Simulation summary

crystal	symmetry	theory	calculated band gap [eV]
K2CdFeCl6	P-1, No. 2	HSE06	3.40
SrAg2CrF8	P2/m, No. 10	HSE06	0.45
Y3Mg3IrPdCu	P-6, No. 174	r2SCAN	0.00
Mg3ZnAl	C2/m, No. 12	r2SCAN	0.00
LaReCdH6	F-43m, No. 216	r2SCAN	2.02
V2Se	C2/m	HSE06	0.00
In2VCl2F2	C2/m, No. 12	HSE06	1.93
Ga2GeS4	Cccm, No. 66	HSE06	2.78